At the PBEsol+SOC level, a Si-for-B substitution in CrGaB₂O₆ (R3̄) (1-in-8 replacement) shows a net spin magnetization integrated over the cell of 13 μ_B, a maximum spin magnetic moment on a single atom of 3.222 μ_B and a maximum on-site orbital magnetic moment (absolute value) of 0.034 μ_B.